Within GGA-PBE, a neutral Ba-site vacancy in PbBaSO6 (F-43m) (36-atom cell) is found to have a mean outward shift of the defect site's first shell of neighbours of 0.208 Å and a largest shift of a host atom of 0.524 Å.